First-principles data

rhombohedral Bi2Te3 (space group R-3m), Bi-site Y (Y_Bi), using elemental reference phases for the atomic chemical potentials by HSE06 hybrid DFT (remark: a hybrid suits this metal reservoir poorly; not checked against measurements) -> defect formation enthalpy with the Fermi energy at midgap -3.46 eV, favored charge state for the Fermi level at the gap center 0.00 e, formation energy at the VBM for charge state 0 -3.46 eV
2H-MoTe2, Mo-site Bi (Bi_Mo), using elemental reference phases for the atomic chemical potentials by HSE06 hybrid DFT (remark: a hybrid suits this metal reservoir poorly; not checked against measurements) -> defect formation enthalpy with the Fermi energy at midgap 3.72 eV, favored charge state for the Fermi level at the gap center -1 e, formation energy at the VBM for charge state +1 3.49 eV, formation energy at the VBM for charge state 0 3.77 eV, formation energy at the VBM for charge state -1 4.33 eV, formation energy at the VBM for charge state -2 5.17 eV